DFT results

r²SCAN+rVV10 predicts that Sc3TeCl7 (P3m1, no. 156) has a valence-band separation E_v1 − E_v2 of 0.00 eV.
r²SCAN gives CaYAgSe3 (C2/m, no. 12) a valence-band separation E_v1 − E_v2 of 0.50 eV.
r²SCAN gives Bi6O8S (R-3) a valence-band separation E_v1 − E_v2 of 0.00 eV.
r²SCAN+rVV10 predicts that C11H16BNO4 (P21) has a valence-band separation E_v1 − E_v2 of 0.00 eV.